DFT results

Calculations on the reaction Ru(dmpd)2* → Ru(CH3C(CH)CHC(CH2)CH3)(dmpd)* + H* on Ru(10-15) precovered with 1.2 dmpd per nm² (1.69 nm² cell, dmpd: 2,4-dimethylpentadienyl) with optB88-vdW//rev-vdW-DF2 (remark: the same calculation in rev-vdW-DF2 missed its lab check on clean surfaces' barriers; an adsorbed state may be short-lived) yield a transition-state energy relative to the adsorbed reactant of 0.32 eV.

Calculations on the reaction MoH2(EtCp)2* → MoH2(cyclo[C(CHCH3)CHCHCHCH])(EtCp)* + H* on Mo(110) with r²SCAN+rVV10//rev-vdW-DF2 (remark: the same calculation in rev-vdW-DF2 missed its lab check; an adsorbate's ring lies on the surface, and has nearly left its metal; it probably has a faster way to split) yield a transition-state energy relative to the adsorbed reactant of 0.30 eV.

With RPBE//rev-vdW-DF2, we obtain for the reaction Ir(cyclo[CCH2CH2CHCHCH2CH2CH])(EtCp)* → Ir(EtCp)* + cyclo[CCH2CH2CHCHCH2CH2CH]* on Ir(211) (remark: an adsorbate's ring lies on the surface, and has nearly left its metal; the saddle has no imaginary mode on a rigid slab) a transition-state energy relative to the adsorbed reactant of 0.22 eV.